Computed values

- the reaction Mo((CH3)3CN)2(N(CH3)2)2* → Mo((CH3)3CN)(N(CH3)2)2* + (CH3)3CN* on Mo(110) precovered with 3.4 C2H5 per nm², 1.75 nm² cell: harmonic transition-state theory on optB88-vdW//rev-vdW-DF2 (remark: the same calculation in rev-vdW-DF2 missed its lab check on clean surfaces' barriers; may be too fast, as any rise to the separated fragments isn't counted) decadic logarithm of the reactive sticking coefficient at 300 °C in the absence of blocking by the layer 0.0